{"formula": "SnGeSi2O8", "sg": "Pm", "case": "-2% biaxial strain in the (010) plane", "xc": "DFT (PBEsol)", "calculated smallest direct gap [eV]": 2.239}
{"formula": "C4GeSi3", "sg": "P3m1", "case": "under 5 GPa pressure", "xc": "rSCAN", "calculated smallest direct gap [eV]": 3.029}
{"formula": "Hf2NiPtSn2", "sg": "R3m", "case": "+1.5% (0001) biaxial strain", "xc": "GW (G₀W₀@PBE)", "calculated smallest direct gap [eV]": 1.403}
{"formula": "BaF6Te", "sg": "Fdd2", "case": "+2% [010] uniaxial strain, lateral dimensions fixed", "xc": "DFT (PBEsol)", "calculated smallest direct gap [eV]": 5.187}
{"formula": "wurtzite GeSi", "sg": "P63mc", "xc": "DFT (r2SCAN)", "calculated smallest direct gap [eV]": 0.779}
{"formula": "cubic O3W", "xc": "DFT (PBE)", "calculated smallest direct gap [eV]": 1.647, "experiment": "O3W (P21/c): smallest direct gap 3.5 eV (direct optical gap, photoelectrochemical)"}
{"formula": "CaO2Sr", "sg": "Pnma", "xc": "r2SCAN+D3(BJ)", "calculated smallest direct gap [eV]": 3.725}
{"formula": "Ga2O4Pb", "sg": "Cc", "case": "-1.5% (001) biaxial strain", "xc": "PBE0@PBE", "calculated smallest direct gap [eV]": 5.550}
{"formula": "BrKO3", "sg": "R3m", "case": "-1% (0001) biaxial strain", "xc": "GW (G₀W₀@PBE)", "calculated smallest direct gap [eV]": 6.569}
{"formula": "LaScAl2O6", "sg": "R32", "xc": "DFT (r2SCAN)", "calculated smallest direct gap [eV]": 4.521}
{"formula": "NaLi2H3", "sg": "P-3m1", "xc": "hybrid DFT (HSE06)", "calculated smallest direct gap [eV]": 4.880}
{"formula": "Mg2GeO4", "sg": "P-3m1", "xc": "optB86b-vdW", "calculated smallest direct gap [eV]": 3.526, "experiment": "Mg2GeO4 (spinel, Fd-3m): optical gap 5.1 eV (film, spectroscopic ellipsometry)"}